First-principles data

Al$_3$CoCu (C2/m, no. 12) by r2SCAN meta-GGA → net magnetic moment 0.0 μB/atom
Ca3BiTe2 (P-3m1) by r²SCAN+rVV10 → net magnetic moment 0.0 μB/atom
AlK$_5$O$_4$ (P2$_1$/c, no. 14), temperature: 300 by r2SCAN meta-GGA → lattice thermal conductivity in its best direction at 300 K by the Boltzmann equation in r2SCAN 1.31 W/(m K), mean lattice thermal conductivity with one isotope of each element at 300 K by the Boltzmann equation in r2SCAN 1.10 W/(m K), share of the heat-carrying phonons' scattering that is by four-phonon collisions at 300 K by the Boltzmann equation in r2SCAN 12.7 %, free path beyond which half of the heat is carried at 300 K by the Boltzmann equation in r2SCAN 13.1 nm, lattice thermal conductivity along a at 300 K by the Boltzmann equation in r2SCAN 1.29 W/(m K), lattice thermal conductivity along b at 300 K by the Boltzmann equation in r2SCAN 0.94 W/(m K)
ZnGe4Se5 (R3m) by r²SCAN+rVV10 → formation energy -0.3 eV/atom